First-principles data

With HISS, we obtain for boron at an interstitial site in α-quartz SiO2 (space group P3221, trigonal) (total magnetic moment 0 μB for q = +3 and 1 μB for q = +2) (remark: one charge is never the lowest (negative U); an unsure charge correction; one vibration describes it poorly; such values missed their lab check) a HR factor, q = +3, starting at the q = +2 geometry of 55, a 1D effective phonon energy ħΩ, charge +3, +3/+2 CCD of 66 meV and a 1D effective phonon energy ħΩ, charge +2, +3/+2 CCD of 47 meV.